| Formula | Symmetry | Method | Remark | Result |
|---|---|---|---|---|
| Cu₃Sn₄ | C2/m, #12 | DFT (r2SCAN) | - | volume 19.7 Å³/atom |
| PtRhTi₂Zn₂ | P6̄m2, #187 | DFT-PBEsol | without LO-TO splitting | highest zone-center phonon frequency 288 cm-1 |
| ordered Hg₀.₂Zn₀.₈S | I4̄m2, #119 | DFT (r2SCAN) | - | volume 20.7 Å³/atom |
| AgFr₂I₆Mo | Fm3̄m, #225 | DFT-PBEsol | - | volume 38.0 Å³/atom |